{"formula": "TaCoIr₂", "sg": "I4̄m2", "xc": "r2SCAN+rVV10", "theoretical band gap [eV]": 0.00}